First-principles data

Compound; Symmetry; Case; Method; net spin moment [μ_B/atom]
Np₂Rh₂In; #127; (100) surface plane, 7.5 Å film; DFT (LDA); 1.39